DFT results

When a top Zr atom (originally bonded to 6 F; already out on the surface, 6.4 Å from its lattice site) carrying 1 HCOO (the surface has 1 F fewer) on m-ZrO2(-111) fluorinated to 18.0 F per nm² (rebuilt surface, 1.33 nm² simulation cell) is calculated with r2SCAN+rVV10 (remark: includes a rearrangement of the surface; the surface has many rebuilt forms, and lower ones may exist; the surface is metastable, as it has a lower form), the Zr Bader charge is 2.82 e, the summed ligand Bader charge is -0.65 e, the Zr atom outward displacement is -1.49 angstrom, the length of the shortest bond between Zr and a surface atom is 2.07 angstrom and the number of remaining Zr–surface bonds is 4.

We ran r2SCAN+rVV10 on a top Zr atom (originally bonded to 6 F) carrying 1 H (the surface has 1 F fewer) on ZrF4(-111) in the β phase (1.80 nm² surface cell) and found that its Zr Bader charge is 2.81 e, its Zr atom outward displacement is -0.03 angstrom, its length of the shortest bond between Zr and a surface atom is 1.99 angstrom and its number of remaining Zr–surface bonds is 4.